First-principles data

Compound  Space group  System  Method  Remark  Result  experiment
Ca2ZnSi3N6  P1  -  PBE  -  volume per atom 11.9 Å³/atom  -
Cu2 Mg6 Pd1  I4/mmm  -  r2SCAN  -  width of the hyperbolic energy window 0.00 eV; chroma 2; CIE L* 91; CIELAB red–green component -1; CIE b* 1; smallest eigenvalue of the plasma frequency tensor 7.02 eV  -
B1 Na1 Pt1  Pbam  wavelength: 413, thickness: 10  r2SCAN  -  chroma 21; solar absorptance of a flat surface 59 %; luminous transmittance in daylight (10 nm film) 79 %; width of the hyperbolic energy window 0.21 eV; reflectivity difference ΔR between polarisations at λ = 413 nm 27 points  -
As2 O5  P2_12_12_1  gap: G0W0, wavelength: 230, thickness: 500  r2SCAN with independent particles and G0W0's gap, where absorption reaches 1 per μm  0.86 eV above the gap  threshold energy hν for an absorption coefficient of 1 per micron 5.55 eV  -
Ir15 Li2 Mo3  Cmcm  -  PBEsol  -  formation enthalpy -0.23 eV/atom  -
Pd2 Si2 Tm1  I4/mmm  -  r2SCAN  -  formation enthalpy -0.95 eV/atom  -
K4 P2 Zn1  R-3m  -  HSE06  -  calculated smallest direct band-gap energy Eg,dir 1.76 eV  -
Ba1 Nb2 O4  Pbcm  -  r2SCAN  -  m*_DOS,e 4.52 mₑ; electron effective mass in the lightest direction 1.10 mₑ; m*e along the heaviest axis 2.38 mₑ; energy of the next band above the CBM at the same k-point, relative to the CBM 0.29 eV; density of states effective mass of holes mdh 0.58 mₑ; hole effective mass in the lightest direction 0.57 mₑ  -
H1 La1 Ni1 Si1  P-6m2  -  r2SCAN  -  formation enthalpy -0.59 eV/atom  -
Hg2 O8 Te2 W1  P-1  -  DD-RSH-CAM with spin-orbit coupling  -  calculated electronic band gap 5.30 eV  -
H2 Sr1  I4/mmm  -  HSE06  -  formation enthalpy -0.40 eV/atom  H2 Sr1 (orthorhombic, Pnma): formation enthalpy = -176.7 kJ/mol (298 K)
B4 Dy1 W1  Pbam  -  r2SCAN, Reuss's bound at 300 K  -  BR (300 K, r2SCAN) 224.6 GPa  -